Computed values

Q: What does PW91 give for ordered PbTe0.5S0.5 in P4/mmm (remark: doubtful: it includes the strain energy of another functional's geometry)?
A: The energy of mixing from PbS and PbTe in the Fm-3m structure is 83.54 meV/atom.

Q: What does PW91 give for ordered PbTe0.75S0.25 in Pm-3m (remark: doubtful: it includes the strain energy of another functional's geometry)?
A: The energy of mixing from PbS and PbTe in the Fm-3m structure is 56.56 meV/atom.

Q: What does PBEsol give for ordered PbTe0.25S0.75 in Pm-3m (remark: doubtful: the cell and its end members may not have kept one structure)?
A: The energy of mixing from PbS and PbTe in the Fm-3m structure is 72.15 meV/atom.